Within r²SCAN, Cl substituting for S (next to 1 Hf and 2 V) in a sheet of Hf2VS4Te2 (1 in 12) (remark: doubtful) is found to have a work function φ of 5.59 eV.